[DFT (PBEsol)] EuC2 (I4/mmm), +1% biaxial strain in the (001) plane: a = 3.847 angstrom, cell parameter along the c axis = 6.414 angstrom, density = 6.156 g/cm^3, average nearest-neighbor distance ⟨dNN⟩ = 1.708 angstrom, shortest bond length from Eu to its first coordination sphere = 2.568 angstrom, longest Eu bond length in the first coordination shell = 2.794 angstrom